Simulation summary

Calculations on La17GdCu6O36 (C2/m) with HSE06 yield a ΔH<sub>f</sub> of -2.78 eV atom⁻¹.
With r²SCAN, we obtain for CaMg4O5 (C2/m) a net magnetic moment μ of 0.00 μB/atom.
With r²SCAN+rVV10, we obtain for CsAuSn<sub>14</sub>Te<sub>14</sub> (I4/m) an average volume per atom of 31.8 A^3/atom.
Calculations on a (001)-oriented surface of SrB<sub>2</sub>C<sub>2</sub> (P4/mbm) with r²SCAN yield a surface energy per unit area of 1.24 J m⁻².
With vdW-DF3-opt2, we obtain for PbSnS2 (Pm) a crystal density of 6.46 g/cm^3 and an energy relative to competing phases of 15 meV per atom. When PbSnS2 (teallite, Pnma) is measured, the density is 6.36 g/cm³ (measured on mineral).
Calculations on Sr<sub>3</sub>(BO<sub>3</sub>)<sub>2</sub> (R-3c) with r²SCAN yield an ionisation energy of a hydrogen-like donor of 120.68 meV, an effective donor Bohr radius a<sub>D</sub> of 6.8 Å and a total (electronic + ionic) dielectric constant ε<sub>0</sub> for screening of a point charge of 9.4.
With r²SCAN, we obtain for Zn4SeS3 (P-43m) a crystal density of 4.46 g/cm^3, an energy relative to competing phases of 8 meV per atom and a cohesive energy of 3.09 eV atom⁻¹.
Calculations on Zr3TiC4 (Pm-3m) with r²SCAN yield a ΔH<sub>f</sub> of -0.93 eV atom⁻¹.